compound & case & method & remark & result \\
\hline
amorphous In-Zn mixed oxide with a molar In-to-Zn ratio of 2:1 & O atom (bonded to 4 In at 2.12 to 2.27 Å), non-defective cell, melt-quench realization 2 & r²SCAN & such values missed their lab check; a learned potential made the glass & ¹⁷O quadrupole coupling C_Q (eQV_zz/h) 1.63 MHz; quadrupolar asymmetry parameter η$_{Q}$ 0.65 \\
Mo(110)-(2×1) with 0.5 ML of O in threefold hollow sites & O atom (in C2H5O; bonded to C, and to 3 Mo of the surface) of reacted Si(OEt)4 (split into C6H15O3Si (on Mo and O) and C2H5O (on Mo)), surface coverage 0.89 nm⁻² & RPBE ΔSCF on r²SCAN+rVV10 geometries & its lab check passed, but had no case like this; other products may be lower & O 1s BE (vs. E$_{F}$, one-point calibration to experiment) 531.93 eV \\
Sc–O bond cleavage in Sc(OH)F(H$_{2}$O)-OSc(OH)$_{2}$(H$_{2}$O) (a cluster model of Sc$_{2}$O$_{3}$) by HF$_{2}$⁻ in aqueous solution & with 3 extra explicit water molecules and 1 M etchant, route where the new group first attaches to the metal & r²SCAN-D4/SMD//B3LYP-D4 & this method missed its lab check; the metal has fewer neighbors than in many solids, so may react far more easily than its film; the metal may hold too few waters; ωB97M-V's barriers on metals are below measured ones; forms with a further bridge, which can be much lower, were left out & activation free energy at 25 °C (largest rise from the reactants or any earlier minimum) 47.0 kJ mol⁻¹; log10 of the pseudo-first-order Eyring rate constant per bond in s⁻¹ at 25 °C and 1 mol/L etchant 4.6 \\
Cl$_{2}$ on an amorphous Al$_{2}$O$_{3}$ film surface with [OH] = 7.2 nm⁻² & adsorbed as the whole molecule, 0.90 per square nanometre & RPBE-D3//r²SCAN+rVV10 & not checked against measurements; one small patch, and a learned potential made the glass; the surface is metastable, as it has a lower form & adsorption energy (negative if bound) -0.56 eV \\